{"compound": "Sc3Zn4SnSi", "space_group": "P-6", "method": "DFT-HSE06", "V/N [Å3/atom]": 18.0}
{"compound": "ordered In0.75Ga0.25P0.5Sb0.5", "space_group": "R3m", "method": "DFT-r2SCAN", "V/N [Å3/atom]": 28.7}
{"compound": "CrInCs2I6", "space_group": "Fm-3m", "method": "DFT-PBEsol", "remark": "not the ground state", "V/N [Å3/atom]": 40.6}
{"compound": "NiV2S4", "space_group": "C2/m", "method": "DFT-PBEsol", "V/N [Å3/atom]": 14.0}
{"compound": "Cu2InSb", "space_group": "Pmc21", "method": "DFT-PBEsol", "V/N [Å3/atom]": 17.8}
{"compound": "Mg2C3", "space_group": "C2/m", "method": "DFT-PBEsol", "V/N [Å3/atom]": 10.8}
{"compound": "Zn2NF", "space_group": "Fddd", "method": "PET-MAD-S 1.6 (machine-learned potential)", "V/N [Å3/atom]": 11.0}
{"compound": "Sc5Sb2As2S", "space_group": "Imm2", "method": "DFT-PBEsol", "V/N [Å3/atom]": 21.2}